[DFT-HSE06] alpha-AgSbS₂ (No. 15), (312̄) slab, terminated by 3 S over S, from the bulk band edges: electron affinity = 3.85 eV
[DFT-r2SCAN] Ca2NiPtO6 (C2/m), (001) surface, ending in half a plane of Ni over O, from the bulk band edges: electron affinity = 4.88 eV
[DFT-HSE06] MgHgS2 (P-4m2), (001) surface, ending in half a plane of Hg over S, from the bulk band edges: electron affinity = 4.46 eV
[DFT-r2SCAN] Gd5Y3O12 (I212121), (011) surface, ending in GdO3 over GdY, GdO3 and GdO2, from the bulk band edges: electron affinity = 0.66 eV
[DFT-HSE06] Rb₂KScF₆ (No. 87), (112) slab, terminated by 2 F over F, from the bulk band edges: electron affinity = 0.65 eV
[DFT-r2SCAN] Li₄Sr₃Si₂N₆ (No. 12), (111̄) slab, terminated by Li over LiSrN, from the bulk band edges: electron affinity = 0.01 eV
[DFT-r2SCAN] RuAsTe (P21/c), (001) surface, ending in Te over As, from the bulk band edges: electron affinity = 4.05 eV
[DFT-r2SCAN] icosahedral boron arsenide (B₆As), (101̄1) slab, terminated by As over B, from the bulk band edges: electron affinity = 3.88 eV
[r2SCAN+rVV10] Rb2AgNbS4 (Fddd), (011) surface, ending in Rb over S, from the bulk band edges: electron affinity = 1.96 eV
[DFT-r2SCAN] Ge2O3F2 (P-1), (01-1) surface, ending in F (out of OF2) over half a plane of Ge, OF (out of OF2) and O, from the bulk band edges: electron affinity = 5.88 eV
[r2SCAN+rVV10] BaYAgSe2S (Cmcm), (001) surface, ending in half a plane of BaAgS over Se, from the bulk band edges: electron affinity = 2.82 eV
[DFT-r2SCAN] La₃MoN₅ (No. 140), (100) slab, terminated by La over 2 N, from the bulk band edges: electron affinity = 0.86 eV
[r2SCAN+rVV10] SrCd₂As₂ (No. 164), (0001) slab, terminated by Cd over As, from the bulk band edges: electron affinity = 3.55 eV
[DFT-r2SCAN] Ba₂InIrO₆ (No. 12), (001) slab, terminated by half a plane of In over BaO, from the bulk band edges: electron affinity = 4.02 eV
[DFT-HSE06] Ba3As4 (Fdd2), (010) surface, ending in BaAs over BaAs2, from the bulk band edges: electron affinity = 2.45 eV
[DFT-HSE06] Dy₂Be₂GeO₇ (No. 113), (101) slab, terminated by Dy over O, from the bulk band edges (remark: 4f levels left out): electron affinity = 1.18 eV
[r2SCAN+U] Ca₂Mn₃O₈ (No. 12), (110) slab, terminated by O over O and Ca, from the bulk band edges: electron affinity = 3.83 eV
[r2SCAN+rVV10] CdZn₂Se₃ (No. 9), (010) slab, terminated by CdZnSe over Se, from the bulk band edges: electron affinity = 4.44 eV
[DFT-HSE06] SrCu2(BO3)2 (I-42m), (103) surface, ending in O over Cu, from the bulk band edges: electron affinity = 1.91 eV
[DFT-r2SCAN] Ba₄Hf₃TiO₁₂ (No. 38), (100) slab, terminated by HfO₂ over BaO, HfO₂, BaO and HfO₂, from the bulk band edges: electron affinity = 2.49 eV
[DFT-r2SCAN] ZnPtF₆ (No. 148), (011̄2) slab, terminated by half a plane of F over 2 F and ZnPt, from the bulk band edges: electron affinity = 6.41 eV
[DFT-HSE06] Zn₅SeS₄ (No. 119), (100) slab, terminated by Zn₅SeS₄ over Zn₅SeS₄, from the bulk band edges: electron affinity = 3.53 eV
[r2SCAN+U] Zn2Ni11O13 (Immm), (011) surface, ending in half a plane of Zn over O, Ni, O, Ni, O, Ni, O and Ni, from the bulk band edges: electron affinity = 2.19 eV
[DFT-r2SCAN] SrGe₂O₅ (No. 2), (110) slab, terminated by 2 O over O, from the bulk band edges: electron affinity = 3.71 eV